* Hf3Ba3Sb5P [Cm]: r2SCAN+SOC (remark: doubtful: it includes the strain energy of another functional's geometry) energy of mixing from BaHfP2 and BaHfSb2 in the R-3m structure 16.91 meV/atom